Simulation summary

TaNbO5 in P21/m, -4.5% biaxial strain in the (001) plane | PBEsol (remark: doubtful) | reciprocal of the direction-averaged inverse hole effective mass 1.988 mₑ